Simulation summary

We ran HISS on Fe₄ZrSi₂ in P4₂/mnm, #136 and found that its theoretical band gap is 0.00 eV.

When a (111) film of In₃Yb (thickness of about 8 Å, with substitution of the outermost In by Ga) is calculated with MS-B86bl (remark: 4f levels left out), the theoretical band gap is 0.00 eV.